DFT results

## BaLaRu2Ge2 in P4mm
GGA-PBEsol results
density of states N(E) averaged over approximately EF ± 0.4 eV: 0.666 states/eV per atom

## Ti3S5Te in P3m1, Sb substituting for Te, 1 in 4
r2SCAN meta-GGA results
density of states N(E) averaged over approximately EF ± 0.4 eV: 0.347 states/eV per atom

## FeYF6 in #225
GGA-PBEsol results
remark: without LO-TO splitting
top zone-centre optical mode: 619 cm-1

## Ni2SrSi(100) in #59, 6.0 Å film
SG4 results
density of states N(E) averaged over approximately EF ± 0.2 eV: 0.643 states/eV per atom

## SnAlTi4C2 in #187
HSE06 hybrid DFT results
density of states N(E) averaged over approximately EF ± 0.4 eV: 0.317 states/eV per atom

## Mg2K2Si2O7(10-10) in #162, 8.8 Å film
r2SCAN meta-GGA results
electron affinity: 0.48 eV

## Al2ZnNi2(0001) in #164, 9.7 Å film
r2SCAN meta-GGA results
nearest-neighbor distance averaged over all atoms: 2.405 angstrom
film thickness t from the outermost nuclear positions: 8.073 angstrom
min. internuclear distance: 2.387 angstrom

## BiGdO4(001) in #14, 3.9 Å film
r2SCAN meta-GGA results
largest local magnetic moment (spin contribution): 6.899 μB

## Ni6LaSi4 in #187, neutral H interstitial defect (H_i), 33-atom cell, from the pure elements
MACE-MPA-0 (machine-learned potential) results
energy of formation: 0.43 eV

## Pd2W in #71, neutral antisite Pd on the W sublattice (Pd_W), 27-atom cell, Pd-rich
r²SCAN-L results
remark: doubtful: it includes the strain energy of another functional's geometry
energy of formation: 0.00 eV

## PdBaGe3, (100) slab, about 9 Å thick, with Ni for the outermost Pd
HSEsol results
remark: doubtful
density of states N(E) averaged over approximately EF ± 0.2 eV: 0.340 states/eV per atom

## SrLi2Na2P2 in #166, neutral P vacancy (V_P), 49-atom cell
HSE06 hybrid DFT results
remark: doubtful
net spin magnetisation per cell: 1 μB

## AlPtCo5Mo in #38
PBEsol+DMFT results
largest long-lived d-shell local moment in the paramagnetic state: 0.381 μB
maximum equal-time d-shell moment: 1.779 μB

## Mo5WTiTa in #131
optB88-vdW results
remark: doubtful: it includes the strain energy of another functional's geometry
mixing energy relative to TaW2Mo5 and TaTi2Mo5 in the P42/mmc structure: -30.17 meV per atom

## ordered Rb0.6Li0.4I(010) in #71, 6.1 Å film
GGA-PBEsol results
surface energy γ: 0.10 J m⁻²

## Sn3Si3CGe5 in #8, neutral Ge vacancy (V_Ge) (site 2 of 5), 36-atom cell
r2SCAN meta-GGA results
density of states N(E) averaged over approximately EF ± 0.4 eV: 0.161 states/eV per atom